Computed values

Q: What does RPBE give for ZrNbCl6 (space group #225)?
A: The average volume per atom is 30.6 Å^3/atom.